Simulation summary

Compound, Symmetry, Functional, Result
InGaBi, I4mm, r²SCAN+rVV10, V_zz(In) 0.52 ×10²¹ V/m²; EFG asymmetry (In) 0.00; magnitude of C_Q(In) 9.63 MHz; In NQR frequency ν_NQR (highest line) 1.60 MHz; V_zz(Ga) -1.12 ×10²¹ V/m²; EFG asymmetry (Ga) 0.00
PtSi3Zr, P2/m, DFT (r2SCAN), V_zz(Zr) 1.93 ×10²¹ V/m²; EFG asymmetry (Zr) 0.67; magnitude of C_Q(Zr) 8.19 MHz; Zr NQR frequency ν_NQR (highest line) 2.29 MHz
Gd3Ni2Hg2, Cmmm, DFT (r2SCAN), V_zz(Ni) 4.27 ×10²¹ V/m²; EFG asymmetry (Ni) 0.44; magnitude of C_Q(Ni) 16.7 MHz; Ni NQR frequency ν_NQR (highest line) 8.63 MHz
CuNi2Pt5Y2, P4/mbm, DFT (r2SCAN), V_zz(Cu) -2.83 ×10²¹ V/m²; EFG asymmetry (Cu) 0.00; magnitude of C_Q(Cu) 15.1 MHz; Cu NQR frequency ν_NQR (highest line) 7.54 MHz
Ba2Cu2F2SeTe, P4mm, DFT (r2SCAN), V_zz(Se) -4.88 ×10²¹ V/m²; EFG asymmetry (Se) 0.00; V_zz(F) 0.58 ×10²¹ V/m²; EFG asymmetry (F) 0.35
CoGe2Pr, Cmcm, DFT (r2SCAN), V_zz(Co) -1.53 ×10²¹ V/m²; EFG asymmetry (Co) 0.51; magnitude of C_Q(Co) 15.6 MHz; Co NQR frequency ν_NQR (highest line) 3.25 MHz
AgCuSiTe4Zn, I-4, r²SCAN+rVV10, V_zz(Ag) -1.63 ×10²¹ V/m²; EFG asymmetry (Ag) 0.00; V_zz(Cu) -1.54 ×10²¹ V/m²; EFG asymmetry (Cu) 0.00; magnitude of C_Q(Cu) 8.18 MHz; Cu NQR frequency ν_NQR (highest line) 4.09 MHz
CuGa4Zn, I4/mcm, DFT (r2SCAN), V_zz(Cu) -0.57 ×10²¹ V/m²; EFG asymmetry (Cu) 0.00; magnitude of C_Q(Cu) 3.01 MHz; Cu NQR frequency ν_NQR (highest line) 1.51 MHz; V_zz(Zn) -4.76 ×10²¹ V/m²; EFG asymmetry (Zn) 0.00